First-principles data

Crystal	Space group	Case	Theory	Remark	Result
CoCp(CO)2 adsorbed on bare Al(111)	-	coverage 0.91 per nm², intact	r2SCAN+rVV10	partly dissociated, with a bond stretched by over 18%; some Bader basins are ill defined	Q_Bader(adsorbate), net -2.23 e
monoclinic ZrO2	P21/c	Hf on Zr's site next to Mg on Zr's site, charge -2, atom: Hf with 7 O at 2.08 to 2.27 Å, part of the defect	r2SCAN ΔSCF	such values missed their lab check, which had only other elements; the frozen core may make Hf's shifts 10 to 20% too large	Hf 4f core-level shift with respect to Hf_Zr in the 0 charge state -0.37 eV; Hf 4f BE shift due to initial-state effects, relative to the Hf-on-Zr defect at q = 0 -0.36 eV; Hf 4f XPS shift due to final-state effects (referenced to hafnium substituting for zirconium in the 0 charge state) -0.01 eV
4H-SiC	P63mc	Mg on Si's site next to Si on C's site, 4H polytype, charge -1, C3v symmetry	HSE06 at r2SCAN's lattice	-	average distance between the defect Mg atom and 3 neighboring C atoms 2.033 Å
diffusion of the pair of substitutional Ti and a vacancy on Si sites along the (112)[1-10] symmetric tilt grain boundary in C11b WSi2	-	-	RPBE	not checked against measurements	migration activation energy E_a,m parallel to [111̄] 4.06 eV
the reaction Cu(hfac)(cod)* → Cu(cyclo[CCH2CH2CHCHCH2CH2CH])(hfac)* + H* on Al-terminated θ-CuAl2(001) precovered with 3.8 CH3 per nm²	-	1.83 nm² cell, cod: 1,5-cyclooctadiene, hfac: hexafluoroacetylacetonate	RPBE//rev-vdW-DF2	the surface itself rearranges; a bond is so stretched that an adsorbate may be little more than its pieces; an adsorbed state may be short-lived; it may split as it lands; the search may have missed a lower arrangement of the layer; the barrier may be too low, as DFT didn't follow the whole path	E_a from the adsorbed reactant 1.63 eV
amorphous In-Zn oxide (In:Zn = 1:2)	-	O atom (bonded to 2 In and 2 Zn; 2.80 Å from the defect) at an O vacancy holding two H (charge +2; as one H on metal and a hydroxyl; the missing O was bonded to 2 In and 1 Zn; nearest metals Zn at 1.9 Å, In at 2.0 Å, In at 2.0 Å, In at 3.2 Å and Zn at 3.9 Å)	r²SCAN	not checked against measurements; a learned potential made the glass; without the cell's charged background, about 0.2 eV higher per unit of positive charge; with the core hole its sign may differ	initial-state oxygen 1s core-electron binding energy minus its mean value in the film without defects 0.59 eV; initial-state ΔBE(O 1s) vs. the same atom without the defect 0.42 eV
substitutional zinc on an hafnium site in a-Hf₄₁Si₁₁N₄₈	-	averaged over sites	RPBE on r2SCAN geometries	not checked against measurements; a learned potential made the glass	formation energy of the substitutional atom, bulk Zn and Hf references 2.64 eV
bare Pt(111) surface	-	Cl atom (in ClF; bonded to F, and to Pt of the surface) of reacted ClF3 (split into ClF (on Pt) and 2 × F (on Pt)), coverage 0.94 × 10¹⁴ cm⁻²	RPBE ΔSCF on r2SCAN+rVV10 geometries	its lab check passed, but had no case like this; other products may be lower	Cl 2p3/2 core-level binding energy relative to E_F (calibrated against one experimental peak) 199.44 eV
cubic BAs	F4̄3m, No. 216	Cu-for-B substitution, charge -2, atom: B with 4 As at 2.05 to 2.08 Å, 3.4 Å from the defect	HSE06 ΔSCF on r2SCAN geometries	such values missed their lab check, which had only other elements; one k-point can split like atoms by about 0.3 eV	B 1s core-level shift (CLS) referenced to the ideal bulk crystal -0.90 eV
hexagonal GaN	-	B-for-Ga substitution paired with a Ga vacancy defect, charge -1, C1 symmetry, local vibrational mode: the 3rd highest of 6 found about its light atoms, in a phonon gap	r²SCAN	-	fractional contribution to the kinetic energy of the mode from one nitrogen atom located 1.64 Å from the defect boron 0.24; fractional contribution to the kinetic energy of the mode from one nitrogen atom located 1.59 Å from the defect boron 0.21; fraction of the mode's kinetic energy localized on the defect's B atom 0.15; fractional contribution to the kinetic energy of the mode from one nitrogen atom located 1.68 Å from the defect boron 0.13; fractional contribution to the kinetic energy of the mode from one nitrogen atom located 1.66 Å from the defect boron 0.13
the reaction Rh(acac)(cod)* → Rh(cod)* + acac* on Rh(211)	-	acac: acetylacetonate, cod: 1,5-cyclooctadiene	RPBE//rev-vdW-DF2	the barrier may be too low, as DFT didn't follow the whole path	E_a from the adsorbed reactant 0.25 eV; apparent activation energy relative to the gas-phase reactant 0.09 eV
a-In-Ga-O (cation ratio In:Ga = 3:1)	-	Ga atom (bonded to 4 O; 3.77 Å from the defect) at an O vacancy (charge +2; the missing O was bonded to 3 In and 1 Ga; nearest metals In at 2.1 Å, Ga at 2.4 Å, In at 2.5 Å, In at 2.7 Å and Ga at 3.3 Å)	LAK on r2SCAN geometries	such values missed their lab check; a learned potential made the glass; the sign means little, as η is near 1	C_Q (e²qQ/h) of ⁷¹Ga -5.9 MHz
amorphous phase of In-Ga-Zn-O with 2:3:1 cation stoichiometry	-	O atom (bonded to 1 In, 1 Ga and 2 Zn at 1.97 to 2.28 Å), sample 6, generated by quenching, no defect introduced	r2SCAN with semicore states	such values missed their lab check; a learned potential made the glass	NQCC C_Q for ¹⁷O -2.93 MHz
GaAlAs2 (P-4m2) with Zn on 6.25% of the Al sites (6.8×10²⁰ cm⁻³)	-	ordered alloy, periodic array of neutral dopants, at the undoped r2SCAN lattice, no spin-orbit coupling	HSE06 on r2SCAN geometries	this method missed its lab check	Burstein–Moss shift of the undoped host at the same hole concentration in the rigid-band approximation 0.254 eV; m_opt (pristine host, rigid-band model, equal hole density) 0.470 mₑ; unscreened Drude plasma frequency of the pure host with equivalent rigid-band hole doping 1.42 eV
adsorbed Mn 3-mer on O-modified W(110) (2×1 adlayer, θ = 1/2, threefold-coordinated sites)	-	lowest-energy isomer located, incl. any surface reaction	r2SCAN+rVV10	this method missed its lab check; it reacts with the surface, and a lower structure may well be missing	per-atom dissociation energy of the supported cluster into isolated adatoms 0.47 eV; binding energy per atom relative to free atoms (positive = bound) 3.19 eV
wurtzite AlN	P63mc	Zr on Al's site, charge -1, spin 1, about C3v symmetry	DD-PBE0 on HSE06 geometries	-	sum of Al atomic spin populations 0.45 electrons; sum of N atomic spin populations 0.48 electrons; sum of Zr atomic spin populations 1.08 electrons